Simulation summary

## gas-phase reaction Zn(SMe)2 → Zn(SMe) + SMe
CCSD(T)//PBE0-D3(BJ) results
remark: not checked against measurements
bond dissociation enthalpy at 298 K: 327.6 kJ/mol

## the 180° domain wall on (11-20) in wurtzite Al0.833Mg0.083Zr0.083N, the armchair inversion boundary, one random arrangement of 240 sites
r2SCAN+rVV10 results
mean bond distance around Al atoms in the domain interior: 1.901 Å
mean bond distance around Mg atoms in the domain interior: 2.044 Å
mean bond distance around Zr atoms in the domain interior: 2.055 Å
average length of the bonds formed by Al at the domain boundary: 1.895 Å
average length of the bonds formed by Mg at the domain boundary: 2.035 Å
average length of the bonds formed by Zr at the domain boundary: 2.054 Å

## polar o-ZrO2 with 18.8% of the cations replaced by Bi and 4.69% of the O sites left vacant as compensation, relaxed lattice parameters and positions (zero stress), one Zr26Bi6O61 SQS, no configurational averaging
LDA results
remark: a more distorted form of the stress-free polar phase is lower
mean strain-clamped static permittivity, electronic plus ionic: 28.5
ε11^S (static, a = long axis): 25.1
low-frequency dielectric constant along [010], clamped cell: 28.6
static dielectric constant parallel to the polarization axis c at constant strain: 31.9

## third transition state in the aqueous cleavage of the Hf-O bond of Hf(OH)3-OHf(OH)3 (a cluster model of HfO2) by two HF, 3 further explicit waters, etchant at 1 mol/L, its parts already together, a path on which the metal first binds the new group; at this point: 2 H transfers
B3LYP-D4/C-PCM results
length of the Hf–O bond to the leaving group: 2.289 Å
magnitude of the imaginary frequency ν‡: 639 1/cm

## gaseous CaF2
PBE0-D3(BJ) results
electric dipole moment: 4.15 D
HOMO energy level: -8.97 eV
theoretical HOMO-LUMO energy gap: 7.29 eV
vibrational zero-point energy: 7.1 kJ/mol
standard molar entropy at 298 K: 274 J/(mol K)
harmonic wavenumber of the strongest infrared band: 592 1/cm

## reaction Ti(CH3NCH2)(N(CH3)2)Cl2* → Ti(N(CH3)2)Cl2* + CH3NCH2* on Si/Ti-terminated C54-TiSi2(131) (axes a < b < c)
RPBE//rev-vdW-DF2 results
remark: this method puts whole depositions too far uphill
reaction energy with each species adsorbed separately: -1.05 eV

## (0001)-oriented wurtzite Al0.67Sc0.33N between shorted (001)-oriented platinum electrodes, 8 cation layers thick, ordered alloy with zigzag minority-cation chains, fcc Pt strained to match the film, abrupt interfaces, single domain, layers numbered from the interface the polarization points away from
r2SCAN+rVV10 results
remark: not checked against measurements; the electrode is strained by up to 5.8%
DOS at the Fermi level in cation layer 1: 0.027 per eV per cation
DOS at the Fermi level in cation layer 2: 0.0047 per eV per cation
DOS at the Fermi level in cation layer 3: 0.00054 per eV per cation
DOS at the Fermi level in cation layer 4: 0.00014 per eV per cation
DOS at the Fermi level in cation layer 5: 0.00031 per eV per cation
DOS at the Fermi level in cation layer 6: 0.0010 per eV per cation

## amorphous InGaZnO4, O atom (bonded to 1 In and 2 Ga; 1.70 Å from the defect) at interstitial H (charge +1; as a hydroxyl; nearest metals Ga at 2.5 Å, Zn at 2.5 Å, Zn at 2.7 Å, Ga at 2.8 Å and Ga at 3.0 Å)
LAK on r2SCAN geometries results
remark: such values missed their lab check; a learned potential made the glass; includes a lasting rearrangement of the glass
¹⁷O QCC (C_Q): -4.51 MHz